We ran DFT-r2SCAN on the (100) surface of RuRh [C2] (5.7 Å film) and found that its work function is 4.73 eV.

We ran AM05 on C substituting for B in CrB [Cmcm] (1 in 12) (remark: doubtful: it includes the strain energy of another functional's geometry) and found that its substitution energy is 1.46 eV.

We ran DFT (LDA) on a neutral As vacancy (next to 1 As and 4 Br) in a sheet of As4P3Br3 (30-atom cell, from the pure elements) (remark: doubtful: it includes the strain energy of another functional's geometry) and found that its formation energy is 1.29 eV.

When germanium substituting for nitrogen (site 1 of 3) in Al₂In₂N₃P [Pmm2] (8.33% Ge-doped) is calculated with DFT-r2SCAN, the lattice constant a is 3.432 Å, the lattice constant b is 3.569 Å, the lattice constant c is 10.19 Å, the mean distance from the doped site to its 4 nearest neighbours is 2.378 Å and the change in volume per atom is 4.728 %.

When silicon substituting for nitrogen (site 2 of 6) in AlGa₇N₈ [Cm] (1/24 substitution) is calculated with r2SCAN+D3(BJ), the calculated widest gap near the Fermi level is 1.052 eV and the calculated gap between filled and empty levels is 0.423 eV.

We ran rev-vdW-DF2 on a sheet of Td-Se₂W (1 monolayer) (remark: doubtful: it includes the strain energy of another functional's geometry) and found that its formation energy is -0.38 eV/atom.

When a sheet of MgO₄Pb₃ [I4mm] (1 monolayer) is calculated with rev-vdW-DF2, the cleavage energy is 0.23 J/m2.

We ran DFT-PBEsol on a (11-20) film of AlGaP₂ (≈8-Å-thick layer, film plane {110} in the underlying cubic frame, outermost P exchanged for N) and found that its electron affinity is 4.79 eV.